Simulation summary

According to r2SCAN+U, Li₄Ni₃Sb(PO₄)₄ (No. 6) has a computed band gap of 0.21 eV. At the r²SCAN level, MgTiPtGa (No. 216) shows an elastic constant (C11) of 143 GPa, an elastic constant (C12) of 127 GPa and an elastic constant (C44) of 73.5 GPa. According to r²SCAN, Ti₄Ru₃Pd (No. 47) has a formation energy of -0.71 eV per atom. At the r2SCAN+rVV10 level, BaAg₂SiSe₂S₂ (No. 42) shows an electron density of states mass of 0.22 m_e, an effective density of conduction states at 300 K of 2.6e+18 per cm³, a distance to the next conduction band of 1.65 eV, a hole mass of 0.49 m_e, a hole density of states mass of 0.49 m_e and an effective density of valence states at 300 K of 8.6e+18 per cm³.